Simulation summary

Within HSE, the (110) surface of Ta4Ru5Zn (P4/mmm) (8.9 Å film) is found to have a calculated band-gap energy of 0.00 eV.
Within GGA-PBEsol, PtNi3 (C2/m) is found to have a total magnetic moment per atom of 0.56 Bohr magnetons per atom. Experiment gives Ni0.75Pt0.25 (alloy) a saturation moment per atom of 0.44 μB.
Within r²SCAN, LaY2Cu2Al7 (C2/m) is found to have a length of lattice vector a of 9.580 Å, a cell length b of 5.531 Å and a c lattice constant of 9.116 Å.
Zr3MoRu2Si3 (Amm2) was studied in r²SCAN, where its average volume per atom equals 16.1 Å³/atom.
Within GGA-PBEsol, SrTiO3 (P21/m) is found to have a calculated band-gap energy of 3.95 eV. Measurements on SrTiO3 (perovskite) find a band gap of 3.2 eV (n-type anode, band-gap light photon energy).
Within HSEsol, the (110) surface of thortveitite-type Sc2Ge2O7 (C2/m) (10.3 Å film) is found to have a calculated Eg^dir of 5.881 eV.
rhombohedral V2O3(11-20) surface (9.5 Å thick film) was studied in r²SCAN, where its average nearest-neighbor distance equals 1.926 Å, its film thickness measured between the outermost atomic centers equals 9.047 Å and its minimum nearest-neighbour distance equals 1.801 Å.
Within HSE, V_{Ti}^{×} in Mg6YTi (P4/mmm) (supercell size: 32 atoms, reference: pure elements) (remark: doubtful: it includes the strain energy of another functional's geometry) is found to have a formation energy of 0.66 eV.